Within DFT (PBEsol), the neutral vanadium vacancy (Vac(V)) in YMnVSi₂ in I4̄m2 (supercell of 25 atoms) (remark: doubtful) is found to have an electronic DOS in a window of about ±0.4 eV centered on the Fermi energy of 0.606 states/eV per atom, a near-E_F spin polarization of -9.65 %, a total spin magnetic moment of the cell of 5.318 μB and a largest atomic spin magnetic moment of 1.723 μB.